crystal; space group; case; theory; remark; work function φ [eV]
Mn2CrCGe(1 0 0) slab; I4/mcm; t_film = 7.8 Å; vdW-DF; -; 3.50
Ru4Pt3; I4/mmm; (110) surface, 9.5 Å film; LDA; -; 5.27
Ru2NiAl2(1 1 0) slab; I4mm; t_film = 8.3 Å; MVS; -; 4.89
Zr2NiAsP(11-20) slab; P63/mmc; t_film = 7.6 Å; r2SCAN; -; 3.99
Ti5Fe4Rh; P4/mmm; (110) surface, 4.2 Å film; r2SCAN; doubtful; 4.17
ordered Ta1.5Nb0.5CN(11-20) slab; P-6m2; t_film = 6.0 Å; HSE03; -; 4.33
La2Cu3Si(10-10) slab; P63/mmc; t_film = 4.8 Å; PBEsol; -; 2.54
Ag2AsSe3(0 1 0) slab; Imm2; t_film = 18.0 Å; rVV10; -; 5.32
Sc4CN(0 1 0) slab; C2/m; t_film = 8.1 Å; PBEsol; -; 3.07
In2GaTe3; I4/mmm; (100) surface, 4.3 Å film; r2SCAN; doubtful; 4.96
HfZrMoIr(1 1 0) slab; F-43m; t_film = 4.6 Å; r2SCAN; -; 4.15
Pt2PdNi6(1 0 0) slab; P42/mnm; t_film = 3.8 Å; optPBE-vdW; -; 4.94
Ti4Nb2CN5(1 0 0) slab; C2/m; t_film = 13.6 Å; r2SCAN+D3(BJ); -; 3.17
SrMgPtGa2(1 0 0) slab; Imm2; t_film = 6.5 Å; r2SCAN+SOC; -; 3.48
LiLaAg2P2(10-10) slab; P-3m1; t_film = 3.7 Å; PBEsol; doubtful; 4.02
GaO(0 0 1) slab; P41212; t_film = 9.0 Å; r2SCAN+SOC; -; 5.36
FePt3Ni3(11-20) slab; R3m; t_film = 5.3 Å; r2SCAN; -; 4.80
Pd3Au3Ag(10-10) slab; P63/m; t_film = 12.9 Å; PBEsol; -; 5.11
Pt6Ni5P; Immm; (001) surface, 5.7 Å film; r2SCAN+rVV10; -; 5.18
AgSn4Se5(1 1 0) slab; I4/m; t_film = 13.0 Å; r2SCAN; -; 4.64
Zr4Al(0 0 1) slab; I4/m; t_film = 4.2 Å; HSE06; -; 3.26
SiP2; -; Se dopant on a P site (site 2 of 4) in a sheet, substituted fraction x = 1/32; N12; doubtful; 3.98
NiHfAs2(1 0 0) slab; P4/nmm; t_film = 9.5 Å; r2SCAN; -; 4.50
Co3Si(0 0 1) slab; Cmcm; t_film = 5.5 Å; HSE06; doubtful: the cells may be in different spin or electronic states, so their differences needn't come from the stated change; 4.37
ZrTi2Ni9(0001) slab; R-3m; t_film = 12.5 Å; r2SCAN+SOC; -; 4.96
V2Cr2GaSe8; Imm2; (110) surface, 10.1 Å film; PBEsol; -; 5.04
Bi2O2BrI; -; neutral Bi vacancy (site 1 of 2) in a sheet, 24-atom cell; r2SCAN; doubtful; 7.61
MgAuSb; -; (110) film, about 11 Å thick (on the ordered crystal's own axes), with Sn for the outermost Mg; PBEsol; doubtful; 4.29
RhPd5(0 1 0) slab; Cmmm; t_film = 11.6 Å; HSE06; -; 4.99
Sr5CaZn6; Cmmm; (100) surface, 8.0 Å film; OFR2; -; 2.79
Mg5Rh6Sn(0 1 0) slab; Cmmm; t_film = 6.6 Å; HISS; -; 4.31
Zr2PtSi2(1 0 0) slab; Immm; t_film = 7.6 Å; r2SCAN+SOC; -; 4.14